tetragonal (P42/nmc) HfO2 with Gd on 6.25% of the cation sites, Ce on 3.12% of the cation sites and compensating vacancies on 1.56% of the O sites, stress-free, one quasi-random Hf29Gd2CeO63 cell by PBEsol (remark: not checked against measurements; the tetragonal cell is distorted, and is tetragonal only on average) => shortest axis of the pseudocubic unit cell 5.088 Å, b_pc (a_pc ≤ b_pc ≤ c_pc) 5.105 Å, long-axis lattice parameter of the pseudocubic cell 5.158 Å
reaction BiCl(g) + e⁻ → Bi⁺(g) + Cl⁻(g) + e⁻ by CCSD(T)//ωB97X-D3(BJ) (remark: not checked against measurements; an atom's spin-orbit lowering may be too small) => thermochemical threshold at 0 K 6.71 eV
crystalline Si3Ge (P-4m2) with 3.8×10²⁰ cm⁻³ of Sb impurities at 3.12% Ge-site occupancy, ordered alloy, periodically repeated neutral dopants, lattice constants fixed at the undoped r2SCAN values, no SOC by TASK on r2SCAN geometries (remark: not checked against measurements) => energy of the conduction valley at 0.33 of the way from Γ to Z relative to the band edge (undoped host) 0.254 eV, change on doping in the energy of the conduction valley at 0.33 of the way from Γ to Z relative to the band edge 0.050 eV
In-Ga-Zn oxide (amorphous, 2:1:1 metal atomic ratio), hydroxyl's H at an O vacancy holding two H (charge +2) by LAK on r2SCAN geometries (remark: such values missed their lab check, which had only other elements; a learned potential made the glass; some sites include a lasting rearrangement of the glass) => mean magnitude of the ²H quadrupolar coupling constant C_Q over 7 sites 0.232 MHz, smallest ²H NMR quadrupolar coupling magnitude C_Q in a set of 7 sites 0.174 MHz, maximum magnitude of the ²H quadrupolar coupling constant C_Q over 7 sites 0.291 MHz, site-to-site variation in the absolute ²H quadrupole coupling constant C_Q (1σ, 7 sites) 0.044 MHz
a-InZnO (In:Zn = 2:1), O atom (bonded to 3 In and 1 Zn at 1.95 to 2.55 Å), defect-free, melt-quenched sample 2 by r2SCAN with semicore states (remark: such values missed their lab check; a learned potential made the glass) => NQCC C_Q for ¹⁷O 2.50 MHz
monoclinic HfO2 in P21/c, interstitial F next to interstitial H, charge 0, atom: F with 3 Hf at 2.11 to 2.46 Å and 6 O at 2.24 to 2.57 Å, part of the defect by r2SCAN ΔSCF (remark: such values missed their lab check, which had only other elements) => F 1s binding energy minus that of fluorine substituting for oxygen in charge state +1 -1.86 eV, initial-state component of the F 1s XPS chemical shift, referenced to fluorine substituting for oxygen in the +1 charge state -1.74 eV, final-state contribution to the F 1s core-level shift relative to F on the O site in charge state +1 -0.12 eV
an isolated pair of neutral Ar and Os atoms, lowest electronic state found, spin-unrestricted by scalar-relativistic ωB97M-V (remark: unlike r2SCAN's) => difference between the numbers of majority- and minority-spin electrons at 0.9 Å 0.00, difference between the numbers of majority- and minority-spin electrons at 2 Å 2
adsorbate-free Ir(111), surface Ir atom (bonded to 9 Ir, and to Ga of the adsorbate; level with the adsorbate-free surface's top heavy atom) beside intact adsorbed GaCl3, coverage = 0.98/nm2 by r2SCAN+rVV10 (remark: at best metastable, as a reacted form is lower) => minimum bond distance r_min(Ir–Ir) 2.69 Å, longest Ir–Ir bond 2.78 Å, r(Ir_surf–Ga_ads) 2.41 Å
SiH4* → SiH3* + H* on Si-terminated tetragonal MoSi2(112) with 16.9 preadsorbed Si atoms/nm², lateral cell area: 1.24 nm² by RPBE//rev-vdW-DF2 (remark: the surface itself rearranges; the layer rearranges into a lower form than its reference; the layer has a lower arrangement that the search missed; counts from the reactant's rearranged layer; the reactant is unbound in this method, so this means little) => transition-state energy relative to the adsorbed reactant 0.46 eV
5-layer stack of WS2 in AbA CaC AcA CaC AcA stacking, stacking notation starts at the bottom, capitals mark anions by LDA (remark: not checked against measurements; the LDA lacks long-range dispersion) => layer-layer binding energy per vdW interface 12.52 meV/Å^2
(Al, F) co-substituted perovskite SrHfO3 (1 Al on Hf sites and 1 F on O sites per 8 formula units), lowest-energy config. found, stress = 0, SG P1, pseudocubic a ≤ b ≤ c, single domain, 0 K, const. strain by PBEsol (remark: not checked against measurements) => differential permittivity along c averaged over fields from −1 to +1 MV/cm 32.2, field-induced polarisation along c at 1 MV/cm, stiffer sense 2.76 μC cm⁻², stored energy density U for a 1 MV/cm field in the less polarizable sense of the c axis 1.38 J/cm³, field-induced polarisation along c at 1 MV/cm, softer sense 2.77 μC cm⁻², stored energy density W at E = 1 MV/cm (E ∥ c, softer sense) 1.38 J/cm³
diamond-cubic germanium in Fd-3m, cubic, gold on a lattice site (Au_{Ge}), net magnetization 1 μB (q = 0), 0 μB (q = -1) by r2SCAN + one-dimensional multiphonon theory with HSE06 coupling (remark: the spin is unsure; depends on the cell's size; from an extrapolated curve; other routes probably dominate; such values missed their lab check badly, and real capture can be far faster) => direct multiphonon electron capture cross-section at room temperature, charge state 0 5.9e-18 cm², direct multiphonon hole capture cross-section at room temperature, charge state -1 7e-16 cm²
wurtzite-structure AlN containing 16.7 at.% zinc and 8.33 at.% tantalum relative to total cations, unstressed, disorder represented by a single Al36Zn8Ta4N48 quasirandom cell by HSE06 (remark: the same calculation in r2SCAN+rVV10 missed its lab check) => ε_∞ perpendicular to c 4.64, electronic dielectric constant along [0001] 4.88
ZrO2(-111) (monoclinic, fluorinated surface, 18.0 F/nm²), ligand transfer F* + SiCl2(CH3)2 → Cl* + SiFCl(CH3)2, which hands Cl to a top Zr atom (originally bonded to 5 F and 3 O), A = 1.33 nm² per surface cell by rev-vdW-DF2//r2SCAN+rVV10 (remark: not checked against measurements; the product has a lower form; the starting site has a lower form; the surface is metastable, as it has a lower form) => reaction energy ΔE = E(separated products) − E(separated reactants) 0.76 eV, desorption energy of the product molecule 1.04 eV
isolated neutral Rh–Ta atom pair, head-on approach along the lowest potential curve found, at the stated c.m. energy by scalar-relativistic PBE0 (remark: not checked against measurements) => distance of closest approach r_0 at E = 300 eV 0.940 Å, distance of closest approach r_0 at E = 1000 eV 0.716 Å, distance of closest approach r_0 at E = 3000 eV 0.529 Å
gaseous SnMe(NH2)3⁻, doublet, anion of: triamido(methyl)tin by ωB97X-D3(BJ) (remark: the ion is at best metastable) => distance between Sn and C 2.180 Å, shortest center-to-ligand Sn-N distance 2.087 Å, longest Sn–N distance from the central atom to a ligand 2.184 Å, min ∠C-Sn-N 99 degrees, maximum C-Sn-N angle 106 degrees, smallest ∠(N–Sn–N) 88 degrees
Zr–O bond cleavage in Zr(OH)2F-OZr(OH)3 (a cluster model of ZrO2) by HCl in aqueous solution, 1 M pre-complexed etchant, +3 explicit H2O, new metal-ligand bond forms first by r2SCAN-D4/SMD//B3LYP-D4 (remark: this method missed its lab check; the change with temperature is unreliable; the metal has fewer neighbors than in many solids, so may react far more easily than its film; the metal may hold too few waters; ωB97M-V's barriers on metals are below measured ones; forms with a further bridge, which can be much lower, were left out) => log10 of the Eyring rate constant per bond (s⁻¹) at 80 °C and 1 M preassociated etchant 5.6
pristine W(110) after an uptake of 1.2 F atoms nm⁻², recoil ejection of F from the surface, T = 0 K, cell area A = 0.85 nm², outward recoil ⊥ surface, outermost F bound to 2 substrate W atoms by r2SCAN molecular dynamics (remark: this method missed its lab check on differences between elements' cohesive energies; the fragment may still share charge with the slab where its flight was stopped; from the kinematics of one elastic head-on hit from behind, so not a sputtering threshold) => lowest helium ion kinetic energy that can impart the threshold recoil 8.97 eV, lowest neon ion kinetic energy that can impart the threshold recoil 5.16 eV, lowest argon ion kinetic energy that can impart the threshold recoil 5.91 eV, lowest krypton ion kinetic energy that can impart the threshold recoil 8.56 eV, lowest xenon ion kinetic energy that can impart the threshold recoil 11.7 eV, minimum incident electron energy to transfer the threshold recoil energy 42.9 keV
hydroxylated α-Al2O3(0001) slab bearing 15.3 bridging OH per square nanometer of surface, band of the rock of CH3 bonded to O (2 modes per cell) at the reacting site after the step O-H* + Hf(MeCp)2Me(OMe) → O-Hf(MeCp)2(OMe)* + CH4, A_cell = 1.4 nm² by r2SCAN+rVV10 (remark: such values missed their lab check in r2SCAN+rVV10; the product may have lower forms) => ω_harm (lowest mode of the band) 1171 1/cm, harmonic vibrational frequency of the band's highest mode 1178 1/cm
tantalum mononitride (TaN) in Fm-3m, cubic, under uniaxial tension along [110], all other stress components relaxed by RPBE (remark: in r2SCAN the structure is unstable, or nearly so, even before it's strained) => σ_true at 10% tensile strain 6.47 GPa
α-cristobalite SiO2(101) with 4.9 single silanols per nm², C atom (in C8H14HfNO; bonded to 3 H and N; one of 2 alike) of the adsorbed product of the step O-Hf(C5H5)(NMe2)2* + MeOH → O-Hf(C5H5)(NMe2)(OMe)* + HNMe2 (earlier: HfCp(NMe2)3 binds at O-H and loses NMe2 as HNMe2), coverage 0.61 per nm² by r2SCAN+rVV10 (remark: the product may have lower forms) => distance from C to its nearest bonded H neighbour 1.09 Å, longest C–H bond length 1.10 Å, length of the C–N bond 1.45 Å, height relative to the topmost heavy atom of the surface before adsorption 1.7 Å
Cu2O(100) with bridging OH at an areal density of 5.6/nm², standing in for copper's native oxide, reaction HfCl4 → HfCl3* + Cl* at a full inhibitor layer of butanethiol (bound by BuSH + OH* → C4H9S* + H2O; 5.6 per nm²), less one molecule per cell,, 10 Pa gas pressure, 1.43 nm² cell by transition-state theory on r2SCAN+rVV10 (remark: not checked against measurements; a product has no bond to the surface, and might desorb; a surface atom is drawn up, over an unknown barrier; from a constrained structure, not a true saddle; the top may be a constrained point on the way into the layer; with estimated vibrations) => base-10 logarithm of the per-site net rate in s⁻¹ at 150 °C, assuming no competing reactions -6.0, base-10 logarithm of the per-site net rate in s⁻¹ at 250 °C, assuming no competing reactions -4.9, base-10 logarithm of the per-site net rate in s⁻¹ at 350 °C, assuming no competing reactions -4.2
Li3Zn2Sn4 in P63/mmc, r2SCAN structure by PBEsol + Boltzmann transport with a constant mean free path (remark: the same calculation in r2SCAN missed its lab check) => Hall carrier density at 295 K from the absolute value of the average Hall coefficient 0.518 ×10²² cm⁻³, μ_Hall/ℓ (T = 295 K, MFP ℓ in nm) 3.79 cm2/V·s
isolated neutral Ga–Y atom pair, lowest-energy state found, with respect to the isolated atoms by scalar-relativistic PBE0 (remark: not checked against measurements) => interaction energy at a separation of 1.3 Å 40.60 eV, interaction energy at a separation of 1.4 Å 27.14 eV, interaction energy at a separation of 1.5 Å 18.20 eV, interaction energy at a separation of 1.6 Å 12.21 eV, interaction energy at a separation of 1.8 Å 5.377 eV, interaction energy at a separation of 2 Å 1.887 eV
titanium aluminide (TiAl) in P4/mmm, tetragonal, freestanding [001]-oriented nanowire, 0.45 nm in diameter,, indices of the four-atom cell, 4 atoms per repeat, as Al2Ti2 by r2SCAN => N_broken/N_bulk for bonds no longer than 3.37 Å in the ideal cut 58 %, ratio of undercoordinated to total atoms N_uc/N_tot for the ideal bulk truncation 100 %
amorphous In-Ga-Zn oxide (In:Ga:Zn = 1:1:2), In atom (neighbours O at 2.09, 2.12, 2.14 and 2.20 Å; H at 1.85 Å; nearest metal Zn at 2.97 Å; 1.85 Å from the defect) at an O vacancy holding one H (charge +1; as H on metal; the missing O was bonded to 1 In, 1 Ga and 2 Zn; nearest metals Zn at 1.6 Å, In at 2.0 Å, Ga at 2.5 Å, Zn at 3.1 Å and Zn at 3.3 Å) by r2SCAN (remark: not checked against measurements; a learned potential made the glass; includes a lasting rearrangement of the glass; without the cell's charged background, about 0.2 eV higher per unit of positive charge; with the core hole its sign may differ) => In 1s XPS binding energy shift (initial-state approximation) referenced to the mean of all In sites in the defect-free film 0.12 eV, change in the atom's initial-state In 1s binding energy on introducing the defect 0.20 eV
zinc-blende SiGe, boron–vacancy defect pair (B_{Si}–V_{Ge}), atomically ordered alloy, net magnetization 1 μB/cell (q = 0), 0 μB/cell (q = -1) by HISS (remark: the same atoms are lower as another defect; the spin is unsure; this method missed its lab check) => charge-state transition level (0/-1) referenced to the VBM 0.79 eV, charge-state transition level (0/-1) under the CBM 0.56 eV
β-Si3N4(0001) (NH2: 6.0 nm⁻², NH: 6.0 nm⁻²), band of the twist of NH2 bonded to Hf and Si (one mode per cell) at the reacting site after the step N-H* + Hf(NEtMe)4 → N-Hf(NEtMe)3* + HNEtMe, A_cell = 1.5 nm² by r2SCAN+rVV10 (remark: the product may have lower forms) => contribution of the assigned motion to the band 49 %
gas-phase dissociative ionization e⁻ + TiCpBr3 → TiCpBr2 + Br⁺ + 2 e⁻ by r2SCAN-D4//ωB97X-D3(BJ) (remark: not checked against measurements) => thermochemical threshold at 0 K 15.03 eV
gas-phase dissociative electron attachment e⁻ + MoCl5(NHMe) → MoCl4(NHMe)⁻ + Cl by PBE0-D3(BJ)//ωB97X-D3(BJ) (remark: not checked against measurements) => thermochemical threshold at 0 K -2.29 eV
CH3C(CH3)N adsorbate on Mo(321) by rev-vdW-DF2 => minimum adsorbate–surface C–Mo distance 2.34 Å, minimum adsorbate–surface N–Mo distance 2.06 Å, intramolecular C–C bond length of the adsorbed species 1.51 Å, length of the C–N bond in the adsorbed state 1.38 Å
first transition state in the aqueous cleavage of the Si-N bond of Si(OH)3-NH2 (a cluster model of silicon nitride) by acid hydrolysis with H3O⁺, 6 further explicit waters, etchant at 1 mol/L, associative path; at this point: Si-O forms by B3LYP-D4/C-PCM => d(Si–N) for the bond to the leaving group 1.837 Å, imag. freq. (abs. value) 65 1/cm, length of the forming Si–O bond 2.787 Å, angle between the forming bond and the leaving-group bond 172 degrees